formula	space group	system	functional	remark	defect formation energy at mid-gap [eV]
β-PtO₂	-	Ni-for-Pt substitution (NiPt), in equilibrium with the host's decomposition products	r2SCAN with HSE06 band edges	further charges may be stable	1.01
LiGeBO₄	I4̄	Ge on the Li site (GeLi), at the chemical potential limit most favorable to the defect	r2SCAN with HSE06 band edges	further charges may be stable	2.35